Computed values

HSE06 hybrid DFT predicts that a (11$\bar{2}$0)-oriented surface of MgScS$_2$ (magnesium scandium sulfide) (R$\bar{3}$m) (thickness t = 3.6 Å) has a density of states N(E) averaged over approximately E$_F$ ± 0.2 eV of 0.622 states/eV per atom. DFT (PBEsol) gives a neutral Li vacancy (next to 5 Li, 4 N and 1 V) in Li7VN4 (P42/nmc) (48-atom cell) (remark: doubtful) a total spin moment per cell of 0.337 Bohr magnetons and a max. atomic spin moment m$_s$ of 0.064 Bohr magnetons.